Task: estimate the r²SCAN result for HfTa₂W₂C₅ in R3̄m, rhombohedral (spin polarization neglected).
Answer: mean atomic volume 11.1 Å³/atom

Q: What does GGA-PBE give for double perovskite Ba₂MnWO₆?
A: The net spin moment is 0.00 μ_B/atom.

Task: estimate the r2SCAN+rVV10 result for TaSbIF₇ in P1̄, triclinic (spin polarization neglected).
Answer: mean atomic volume 18.6 Å³/atom

Task: estimate the r²SCAN result for Na3WN3 in Cmc21.
Answer: net spin moment 0.00 μ_B/atom

Q: What does r²SCAN give for K₂Mn₃S₄ in Ibam, orthorhombic?
A: The formation energy is -1.30 eV per atom.

Task: estimate the r2SCAN+rVV10 result for Pb(BF4)(PF6) in P1.
Answer: mean atomic volume 12.2 Å³/atom

Q: What does r²SCAN give for YNiAl2 in Cmcm?
A: The D_calc is 4.72 g/cm³, the ΔE vs. competing phases is -46 meV atom⁻¹, the cohesive energy Ec is 4.67 eV per atom and the DOS at the Fermi level is 0.38 per eV per atom.

Q: What does r²SCAN give for IrBS₃ in R3̄, rhombohedral?
A: The mean atomic volume is 16.6 Å³/atom.

Q: What does HSE give for Ba₂AsCl in R3̄m, rhombohedral?
A: The calculated smallest direct gap is 1.73 eV.

Q: What does r2SCAN+rVV10 give for BiAu₃O₂Br₂ in C2/m, monoclinic?
A: The net spin moment is 0.00 μ_B/atom.

Q: What does r2SCAN+U give for LiMoO₂ in I4₁/amd, tetragonal?
A: The calculated smallest direct gap is 3.33 eV.

Q: What does r²SCAN give for CaCeV₂O₈ in I4̄m2, tetragonal?
A: The net spin moment is 0.00 μ_B/atom.